Computed values

According to r2SCAN, anatase TiO2 has a calculated Kane energy of the transition across the least direct gap of 2.05 eV.